{"formula": "FeCoNi", "sg": "P3m1", "xc": "EAM (force field)", "C44 [GPa]": 48.60}
{"formula": "Sn3Ge2Si", "sg": "P3m1", "xc": "SevenNet-l3i5 (machine-learned potential)", "C44 [GPa]": 14.82, "VRH Poisson's ratio": 0.364, "Vickers hardness predicted by an empirical model [GPa]": 2.486, "vL (polycrystal) [km/s]": 3.890, "transverse elastic wave velocity in the polycrystal [km/s]": 1.798, "elastic Debye temperature θD [K]": 196.8}
{"formula": "InAlGa2O6", "sg": "R3", "xc": "SevenNet-l3i5 (machine-learned potential)", "C44 [GPa]": 69.70, "maximum zone-centre vibrational frequency of the computational cell [cm^-1]": 647.3, "excess enthalpy over a mechanical mixture of R3 InAl3O6 and R3 InGa3O6 [meV per atom]": -0.226, "VRH Poisson's ratio": 0.310, "vL (polycrystal) [km/s]": 7.029, "transverse elastic wave velocity in the polycrystal [km/s]": 3.686}
{"formula": "Cd2GeSiO6", "sg": "R3", "xc": "SevenNet-0 (machine-learned potential)", "C44 [GPa]": 26.03, "maximum zone-centre vibrational frequency of the computational cell [cm^-1]": 700.7, "VRH Poisson's ratio": 0.360, "vL (polycrystal) [km/s]": 5.872, "transverse elastic wave velocity in the polycrystal [km/s]": 2.745, "elastic Debye temperature θD [K]": 410.4}
{"formula": "ordered Sc0.5In0.5N", "sg": "P4/mmm", "xc": "PBE", "C44 [GPa]": 125.6}
{"formula": "ScFeCl6", "sg": "R3", "xc": "LDA", "C44 [GPa]": 8.10, "largest single-site spin moment (m_max) [μB]": 3.916, "VRH Poisson's ratio": 0.264}
{"formula": "ordered In0.5Al1.5O3", "sg": "R3", "xc": "SevenNet-l3i5 (machine-learned potential)", "C44 [GPa]": 94.50}
{"formula": "HgZnSeTe", "sg": "P3m1", "xc": "SevenNet-l3i5 (machine-learned potential)", "C44 [GPa]": 12.25, "VRH Poisson's ratio": 0.340, "vL (polycrystal) [km/s]": 3.003, "transverse elastic wave velocity in the polycrystal [km/s]": 1.477, "elastic Debye temperature θD [K]": 158.8}
{"formula": "TaVN2", "sg": "P321", "xc": "PET-OMAD-S (machine-learned potential)", "C44 [GPa]": 186.5, "maximum zone-centre vibrational frequency of the computational cell [cm^-1]": 776.4}
{"formula": "In2GaAlS6", "sg": "R3", "xc": "PET-OMat-S+D3(BJ) (machine-learned potential)", "C44 [GPa]": 19.61, "maximum zone-centre vibrational frequency of the computational cell [cm^-1]": 365.6, "excess enthalpy over a mechanical mixture of R3 Ga3AlS6 and R3 In3AlS6 [meV per atom]": 11.74, "VRH Poisson's ratio": 0.348, "vL (polycrystal) [km/s]": 5.190, "transverse elastic wave velocity in the polycrystal [km/s]": 2.504}
{"formula": "Sn2GeSi", "sg": "R3m", "xc": "PBE+D3", "remark": "doubtful", "C44 [GPa]": 29.70, "VRH Poisson's ratio": 0.224, "Vickers hardness predicted by an empirical model [GPa]": 5.006, "vL (polycrystal) [km/s]": 4.381, "transverse elastic wave velocity in the polycrystal [km/s]": 2.612, "elastic Debye temperature θD [K]": 280.6}
{"formula": "CdCrTe2", "sg": "R3m", "xc": "MACE-MPA-0 (machine-learned potential)", "C44 [GPa]": 6.34, "VRH Poisson's ratio": 0.377, "vL (polycrystal) [km/s]": 2.961, "transverse elastic wave velocity in the polycrystal [km/s]": 1.317, "elastic Debye temperature θD [K]": 135.9}